Within r2SCAN, the recoil ejection of SiCl from the surface of Si0.5Ge0.5(100)-(2 × 1) with singly H-capped dimer atoms and 6.5 × 10¹⁴ cm⁻² of H replaced by Cl (SiCl recoiling as a unit along the outward normal, bound to the surface by 3 Si–Ge bonds, its Si initially 2.03 Å below the uppermost atom, 1.22 nm² supercell at 0 K) is found to have a mean Si-Ge bond length between it and the substrate before the kick of 2.41 angstrom, a length of the group's internal Si-Cl bond before the kick of 2.04 angstrom and a net Bader charge on the group before the kick of 0.30 e. Within optB88-vdW on rev-vdW-DF2 geometries, an ordered monolayer of the phosphonic acid C18H39O3P (R-PO(OH)2 → RPO3H* + ½ H2, R = octadecyl) on adsorbate-free Co(0001) surface (remark: this kind of calculation missed its lab check) is found to have a surface density that minimises the energy per adsorbed molecule (3.17, 3.81 and 4.76 compared) of 4.76 molecules/nm². Within rev-vdW-DF2, Si2H6(ads) on Br-precovered Mo(321) with an Br areal density of 6.3 × 10^14 cm⁻² (surface cell area 1.11 nm²) (remark: an adsorbed state may be short-lived; it may split as it lands) is found to have a net adsorbate charge (Bader partitioning of the electron density) of -0.53 e, a change in surface work function after adsorption of -0.05 eV and a harmonic ν_max of the adsorbate of 2167 1/cm. An Au dopant on a Ga site (Au_Ga) in zinc-blende GaAs [F-43m, cubic] (q = -2) was studied in r2SCAN (remark: such values missed their lab check, which had only other elements; one k-point can split like atoms by about 0.3 eV), where its Ga 2p binding-energy shift from the defect-free crystal in the initial-state approximation (average of 11 atoms 4.0 Å from the defect center) equals -0.59 eV. gaseous Ni(CO)2(N2) (name: dicarbonyl(dinitrogen)nickel) was studied in binary-encounter-Bethe (BEB) theory on G0W0 levels//ωB97X-D3(BJ) (remark: not checked against measurements), where its total electron ionization cross section at 8 eV equals 0.00329 Å², its total electron ionization cross section at 10 eV equals 0.477 Å², its total electron ionization cross section at 12 eV equals 1.00 Å², its total electron ionization cross section at 15 eV equals 1.69 Å², its total electron ionization cross section at 20 eV equals 3.70 Å² and its total electron ionization cross section at 30 eV equals 7.55 Å². Within PBE0-D3(BJ)//ωB97X-D3(BJ), the gas-phase dissociation Co(CO)(NO)(thf) → Co(NO)(thf) + CO (thf: tetrahydrofuran) (remark: not checked against measurements) is found to have a 0 K bond dissociation energy of 1.57 eV. β-Ga2O3:Ta (C2/m) with [Ta] = 3.2×10²¹ cm⁻³ (8.33% of the Ga sites) (periodic neutral impurity centers of C_1h symmetry, 6 O in the first coordination shell, pristine r2SCAN lattice vectors, non-SOC calculation) was studied in HSE06 on r²SCAN geometries (remark: not checked against measurements; one dopant per cell can't show mixed charge states; dopant states pin the Fermi level, so the carrier count is an estimate), where its number of conduction electrons per impurity atom equals 0.64. The ligand transfer F* + SiHCl(CH3)2 → Cl* + SiHF(CH3)2, which hands Cl to a top In atom (originally bonded to 6 F) on InF3(01-12) (1.17 nm² cell) was studied in rev-vdW-DF2//r²SCAN+rVV10 (remark: not checked against measurements), where its energy of the deepest minimum found relative to the separated reactants equals -1.13 eV and its energy of the separated products relative to the most strongly bound state found equals 0.43 eV. Within r²SCAN+rVV10, a 3-atom antimony cluster supported on β-Si3N4(10-10) bearing 4.5 NH2 and 4.5 NH per square nanometre (most stable flat-lying geometry) is found to have a minimum intra-cluster Sb-Sb bond length of 2.76 angstrom, a shortest bond length to surface N of 2.34 angstrom, a total Bader charge of the cluster of -0.08 e, a net Hirshfeld spin moment of the cluster of 1.0 μ_B and a cluster–support adhesion energy, E_adh (gas-phase cluster fixed in the adsorbed geometry as reference, positive for binding) of 1.23 eV. N_O in amorphous In-Ga-Zn-O (In:Ga:Zn = 5:1:3) (at an O site with original bond lengths of 1.91 and 1.99 Å (Zn–O) and 2.25 Å (In–O)) was studied in r2SCAN (remark: a learned potential made the glass; not checked against measurements, and a related check on crystals missed; one site in one model), where its (+/-) transition level above the valence band equals 0.64 eV. The reaction Si-O + HBr → Si-Br + H-O of one molecule with one Si-O bond in amorphous SiOₓ with x = 1.75 (modelled as Si40O70) (at one 1.63 Å bond picked for a low transition state, with the attacked Si bonded to 3 O and 1 Si, and the leaving O to 2 Si at an angle of 129° to the bond) was studied in PBE0-D3(BJ) on r²SCAN+rVV10 geometries (remark: the glass is a bond-switching model; the highest of 2 saddles), where its theoretical supercell bandgap at the Γ point in the transition state equals 6.49 eV. An O atom (neighbours Ga at 1.85 Å (which has 4 O), In at 2.24 Å (5 O), In at 2.34 Å (5 O), In at 2.54 Å (6 O); 2.3 Å from the defect) at an O vacancy holding one H (charge +1; as H on metal; the missing O was bonded to 2 In and 2 Ga; nearest metals Ga at 1.8 Å, In at 2.2 Å, Ga at 2.3 Å, In at 2.4 Å and Ga at 3.4 Å) in amorphous ternary oxide containing indium and gallium in a mole ratio of 2 to 1 was studied in r²SCAN ΔSCF (remark: not checked against measurements; a learned potential made the glass; the structure isn't a minimum in HSE06; without the cell's charged background, about 0.2 eV higher per unit of positive charge), where its O 1s chemical shift in binding energy, referenced to the average of all O sites in the defect-free film equals 0.24 eV. A Rh dopant on a Hf site (Rh_Hf) in monoclinic HfO2 [P21/c, monoclinic] (charge 0, spin 1/2, about C1 symmetry, nucleus: O with 1 Rh at 1.91 Å and 2 Hf at 2.09 to 2.16 Å, 1.91 Å from the atom with the most spin) was studied in r²SCAN on HSE06 geometries (remark: in a test radical the isotropic part was over 25% off the all-electron value), where its ¹⁷O A_iso equals -13.4 MHz and its anisotropic ¹⁷O hyperfine coupling constant b (A∥ = a + 2b) equals -19.1 MHz. Within r2SCAN, an O atom (bonded to 2 In and 1 Ga; 3.62 Å from the defect) at an O vacancy holding two H (charge 0; as two H on metals; the missing O was bonded to 1 In and 2 Ga; nearest metals In at 1.9 Å, Ga at 2.0 Å, Ga at 2.5 Å, Ga at 3.2 Å and Ga at 3.6 Å) in amorphous indium gallium zinc oxide with an atomic ratio of In:Ga:Zn = 2:3:1 (remark: such values missed their lab check; a learned potential made the glass; includes a lasting rearrangement of the glass) is found to have a ¹⁷O quadrupolar coupling constant C_Q of 5.76 MHz and a quadrupolar asymmetry of 0.48. Within harmonic transition-state theory on RPBE//rev-vdW-DF2, the reaction HN(CH3)2* → N(CH3)2* + H* on Al-terminated γ-TiAl(110) precovered with 8.8 C per nm² (1.37 nm² cell) (remark: the surface itself rearranges; the layer rearranges into a lower form than its reference; an adsorbed state may be short-lived; the layer has a lower arrangement that the search missed; counts from the reactant's rearranged layer; may include a further rebuilding of the surface; the layer is metastable) is found to have a 300 °C reverse rate constant per site at unit coverages, log10(k/s⁻¹) of 3.3. Sn diffusion in Rh (bulk) was studied in r2SCAN (remark: this method missed its lab check), where its migration energy of the Sn–vacancy pair on Rh sites equals 1.92 eV.